{"compound": "rock-salt TaC", "space_group": "Fm-3m", "system": "neutral C vacancy, 32-atom cell", "method": "r²SCAN", "mean radial displacement of the defect's first coordination shell (positive outward) [Å]": 0.022, "largest atomic shift in the host crystal [Å]": 0.022}
{"compound": "Ti5Ru4Cu", "space_group": "P4/m", "system": "neutral Ru vacancy, 30-atom cell", "method": "r²SCAN", "mean radial displacement of the defect's first coordination shell (positive outward) [Å]": -0.057, "largest atomic shift in the host crystal [Å]": 0.085}
{"compound": "monoclinic NbTaLu2O8", "space_group": "P2, No. 3", "system": "neutral lutetium vacancy (site 2 of 2), 24-atom cell", "method": "HSE06", "mean radial displacement of the defect's first coordination shell (positive outward) [Å]": 0.151, "largest atomic shift in the host crystal [Å]": 0.312}
{"compound": "tetragonal AgRh4La2As3", "space_group": "P-4m2, No. 115", "system": "neutral rhodium vacancy (site 2 of 3), 30-atom cell", "method": "r²SCAN", "mean radial displacement of the defect's first coordination shell (positive outward) [Å]": -0.086, "largest atomic shift in the host crystal [Å]": 0.206}
{"compound": "monoclinic SnCd4S3Te2", "space_group": "Cm, No. 8", "system": "neutral cadmium vacancy (site 4 of 4), 30-atom cell", "method": "r²SCAN", "mean radial displacement of the defect's first coordination shell (positive outward) [Å]": 0.130, "largest atomic shift in the host crystal [Å]": 0.310}
{"compound": "Sr3In8Sn3", "space_group": "C2/m", "system": "neutral Sn vacancy (12-fold site), 28-atom cell", "method": "PBEsol", "mean radial displacement of the defect's first coordination shell (positive outward) [Å]": -0.045, "largest atomic shift in the host crystal [Å]": 0.125}
{"compound": "MgZn3SeTe3", "space_group": "Pmm2", "system": "neutral Zn-on-Mg antisite, 32-atom cell", "method": "HSE06", "mean radial displacement of the defect's first coordination shell (positive outward) [Å]": -0.086, "largest atomic shift in the host crystal [Å]": 0.103}
{"compound": "rhombohedral AlRbSbH", "space_group": "R3m, No. 160", "system": "neutral rubidium vacancy, 32-atom cell", "method": "r²SCAN", "mean radial displacement of the defect's first coordination shell (positive outward) [Å]": 0.079, "largest atomic shift in the host crystal [Å]": 0.090}